GeSiN₂O (Cm) was studied in PET-OMat-S (machine-learned potential), where its volume equals 13.1 Å3/atom.
Within PBE, Ba4Zr3TaO12 (Im-3m) is found to have a volume of 15.0 Å3/atom.
PdCoFe₂ (P4/mmm) (biaxial ε∥ = -1.5%, (001) plane) was studied in PBEsol, where its electronic DOS in a window of about ±0.2 eV centered on the Fermi energy equals 0.771 states/eV per atom, its mean Fermi velocity ⟨vF⟩ equals 3.289 10⁵ m/s, its spin polarization near the Fermi level equals -60.54 % and its maximum atom-resolved spin moment equals 2.854 μB.
Within PBEsol, α-Si₃N₄ is found to have a softest optical mode frequency at q = 0 (negative if unstable) of 190.9 1/cm.
A sheet of ScFeCl6 (+1% biaxial strain in its plane) was studied in PBEsol, where its magnetic moment per atom equals 0.62 μB/atom.
Within LDA, AlF₃ (Pm3̄m) is found to have a me* of 0.56 m0.
AlY₃N₄ (R3̄m) was studied in WC, where its calculated direct gap Eg,dir equals 1.093 eV.
Ge2HfTiO6 (I4mm) was studied in PBEsol, where its calculated density equals 6.063 g cm⁻³, its average nearest-neighbor distance equals 1.955 Å, its a equals 5.438 Å and its average distance from the Ge site to its 8 nearest neighbors equals 2.542 Å.